Simulation summary

crystal  space group  case  theory  remark  substitution energy E_sub [eV]
AuBiCa  Cmc2₁, no. 36  magnesium substitutional on gold, 1 out of 8  r2SCAN  -  0.70
Hf4CN2  I-4m2  Cl substituting for N (site 1 of 2), 1 in 10  revTPSS  doubtful: it includes the strain energy of another functional's geometry  3.57
BaSr3O4  Cmmm  Y substituting for Ba, 1 in 4  optB88-vdW  doubtful: it includes the strain energy of another functional's geometry  -0.85
LaPS  Pnma  Sb substituting for P, 1 in 8  PBEsol+D3  doubtful: it includes the strain energy of another functional's geometry  0.55
As₂BaO₈Ti  P3̄, no. 147  chlorine substitutional on oxygen (4-fold site), 1 out of 24  HSE06  doubtful: it includes the strain energy of another functional's geometry  2.26
Al₆Fe  Cmcm, no. 63  arsenic substitutional on aluminum (site 3 of 3), 1 out of 24  TM  doubtful: it includes the strain energy of another functional's geometry  0.87
C₆Ti₅Zr  C2/m, no. 12  boron substitutional on carbon (site 1 of 2), 1 out of 18  OFR2  doubtful: it includes the strain energy of another functional's geometry  1.21
ScCo4Al8  Immm  Cd substituting for Al (next to 5 Al, 4 Co and 1 Sc), 1 in 16  r2SCAN  -  1.35